Computed values

5-layer stack of WS2 in AbA BcB AbA BaB CbC stacking, sites labeled bottom to top, uppercase for anions and lowercase for cations by optB86b-vdW (remark: not checked against measurements) => electrostatic potential offset of layer 2 relative to layer 1 (averaged over each layer's atoms, layers labelled from the bottom) -48.8 mV, electrostatic potential offset of layer 3 relative to layer 2 (averaged over each layer's atoms, layers labelled from the bottom) 56.2 mV, electrostatic potential offset of layer 4 relative to layer 3 (averaged over each layer's atoms, layers labelled from the bottom) 0.5 mV, electrostatic potential offset of layer 5 relative to layer 4 (averaged over each layer's atoms, layers labelled from the bottom) 49.7 mV
5-layer stack of MoS2 in AbA CaC BcB CbC BcB stacking, sites labeled bottom to top, uppercase for anions and lowercase for cations by rev-vdW-DF2 with spin-orbit coupling (remark: not checked against measurements) => electrostatic potential offset of layer 2 relative to layer 1 (averaged over each layer's atoms, layers labelled from the bottom) 71.2 mV, electrostatic potential offset of layer 3 relative to layer 2 (averaged over each layer's atoms, layers labelled from the bottom) 61.7 mV, electrostatic potential offset of layer 4 relative to layer 3 (averaged over each layer's atoms, layers labelled from the bottom) -0.4 mV, electrostatic potential offset of layer 5 relative to layer 4 (averaged over each layer's atoms, layers labelled from the bottom) -8.7 mV
a 5-layer stack of BN in Ab Ca Bc Ca Ac stacking, sites lettered from the bottom, anions in capitals by LDA (remark: not checked against measurements) => electrostatic potential offset of layer 2 relative to layer 1 (averaged over each layer's atoms, layers labelled from the bottom) -131.7 mV, electrostatic potential offset of layer 3 relative to layer 2 (averaged over each layer's atoms, layers labelled from the bottom) -142.8 mV, electrostatic potential offset of layer 4 relative to layer 3 (averaged over each layer's atoms, layers labelled from the bottom) 140.4 mV, electrostatic potential offset of layer 5 relative to layer 4 (averaged over each layer's atoms, layers labelled from the bottom) -12.7 mV
a 4-layer stack of MoSe2 in AbA BcB AbA BaB stacking, sites lettered from the bottom, anions in capitals by rev-vdW-DF2 (remark: not checked against measurements) => electrostatic potential offset of layer 2 relative to layer 1 (averaged over each layer's atoms, layers labelled from the bottom) -40.8 mV, electrostatic potential offset of layer 3 relative to layer 2 (averaged over each layer's atoms, layers labelled from the bottom) 50.4 mV, electrostatic potential offset of layer 4 relative to layer 3 (averaged over each layer's atoms, layers labelled from the bottom) -9.2 mV
a 3-layer stack of H-MoTe2 in AbA BcB AbA stacking, sites lettered from the bottom, anions in capitals by HSE06 on r2SCAN+rVV10 geometries (remark: not checked against measurements) => electrostatic potential offset of layer 2 relative to layer 1 (averaged over each layer's atoms, layers labelled from the bottom) -40.3 mV, electrostatic potential offset of layer 3 relative to layer 2 (averaged over each layer's atoms, layers labelled from the bottom) 40.3 mV
5-layer stack of WSe2 in AbA CaC BcB CbC BaB stacking, sites labeled bottom to top, uppercase for anions and lowercase for cations by HSE06 on r2SCAN+rVV10 geometries (remark: not checked against measurements) => electrostatic potential offset of layer 2 relative to layer 1 (averaged over each layer's atoms, layers labelled from the bottom) 52.1 mV, electrostatic potential offset of layer 3 relative to layer 2 (averaged over each layer's atoms, layers labelled from the bottom) 45.6 mV, electrostatic potential offset of layer 4 relative to layer 3 (averaged over each layer's atoms, layers labelled from the bottom) -0.2 mV, electrostatic potential offset of layer 5 relative to layer 4 (averaged over each layer's atoms, layers labelled from the bottom) -51.4 mV
3-layer stack of GaSe in AbbA BaaB AbbA stacking, sites labeled bottom to top, uppercase for anions and lowercase for cations by optB86b-vdW (remark: not checked against measurements) => electrostatic potential offset of layer 2 relative to layer 1 (averaged over each layer's atoms, layers labelled from the bottom) 10.4 mV, electrostatic potential offset of layer 3 relative to layer 2 (averaged over each layer's atoms, layers labelled from the bottom) -10.4 mV
a 3-layer stack of α-In2Se3 (fourfold side down) in AbBcA BaAcB AbBcA stacking, sites lettered from the bottom, anions in capitals by rev-vdW-DF2 with spin-orbit coupling (remark: not checked against measurements; rough, as the gap is nearly or fully closed) => electrostatic potential offset of layer 2 relative to layer 1 (averaged over each layer's atoms, layers labelled from the bottom) -634.3 mV, electrostatic potential offset of layer 3 relative to layer 2 (averaged over each layer's atoms, layers labelled from the bottom) -589.9 mV
a 4-layer stack of WSi2N4 in AbBcBbA BcCaCcB CaAbAaC AbBcBbA stacking, sites lettered from the bottom, anions in capitals by HSE06 on r2SCAN+rVV10 geometries (remark: not checked against measurements) => electrostatic potential offset of layer 2 relative to layer 1 (averaged over each layer's atoms, layers labelled from the bottom) 131.1 mV, electrostatic potential offset of layer 3 relative to layer 2 (averaged over each layer's atoms, layers labelled from the bottom) 130.0 mV, electrostatic potential offset of layer 4 relative to layer 3 (averaged over each layer's atoms, layers labelled from the bottom) 123.6 mV
5-layer stack of InSe in AbbA BccB AbbA BccB AbbA stacking, sites labeled bottom to top, uppercase for anions and lowercase for cations by rev-vdW-DF2 (remark: not checked against measurements) => electrostatic potential offset of layer 2 relative to layer 1 (averaged over each layer's atoms, layers labelled from the bottom) 11.1 mV, electrostatic potential offset of layer 3 relative to layer 2 (averaged over each layer's atoms, layers labelled from the bottom) 14.4 mV, electrostatic potential offset of layer 4 relative to layer 3 (averaged over each layer's atoms, layers labelled from the bottom) -14.4 mV, electrostatic potential offset of layer 5 relative to layer 4 (averaged over each layer's atoms, layers labelled from the bottom) -11.1 mV
3-layer stack of GaS in AbbA BaaB AbbA stacking, sites labeled bottom to top, uppercase for anions and lowercase for cations by optB86b-vdW (remark: not checked against measurements) => electrostatic potential offset of layer 2 relative to layer 1 (averaged over each layer's atoms, layers labelled from the bottom) 7.1 mV, electrostatic potential offset of layer 3 relative to layer 2 (averaged over each layer's atoms, layers labelled from the bottom) -7.1 mV
a stack of α-In2Se3-type In2S3 (fourfold side down), α-In2Se3-type In2S3 (fourfold side up) and α-In2Se3-type In2S3 (fourfold side down) (bottom to top) in AbBcA BcAaB AbBcA stacking, sites lettered from the bottom, anions in capitals by r2SCAN+rVV10 (remark: not checked against measurements) => electrostatic potential offset of layer 2 relative to layer 1 (averaged over each layer's atoms, layers labelled from the bottom) 7.8 mV, electron transfer into layer 2 from the underlying layer 1 0.00 ×10¹² cm⁻², electrostatic potential offset of layer 3 relative to layer 2 (averaged over each layer's atoms, layers labelled from the bottom) -12.2 mV, electron transfer into layer 3 from the underlying layer 2 0.05 ×10¹² cm⁻²